| Formula | System | Method | Remark | Arrhenius activation energy of molecular desorption at 250 °C [eV] | log10 k_des (k_des in s⁻¹) for desorption of the intact molecule at 150 °C | log10 k_des (k_des in s⁻¹) for desorption of the intact molecule at 250 °C | log10 k_des (k_des in s⁻¹) for desorption of the intact molecule at 350 °C | log10 k_des (k_des in s⁻¹) for desorption of the intact molecule at 450 °C |
|---|---|---|---|---|---|---|---|---|
| a-Si2N2O surface with 1.7 NH2 nm⁻², 3.4 OH nm⁻² and 3.4 NH nm⁻² | Si2H6 adsorbed, 1.18 nm² cell | transition-state theory on ωB97M-V//r2SCAN+rVV10 | not checked against measurements; one patch of a glass that a learned potential made; the slab has a lower form | 0.44 | 10.4 | 11.5 | 12.1 | 12.6 |